First-principles data

formula	functional	free energy of segregation to grain boundaries [eV]	segregation energy at the deepest site [eV]	volume added per dissolved atom [Å³]
Y in Cu at 900 K	r2SCAN	-1.37	-1.65	16.6
Al alloyed with Mg (T = 600 K)	r2SCAN	-0.319	-0.421	5.55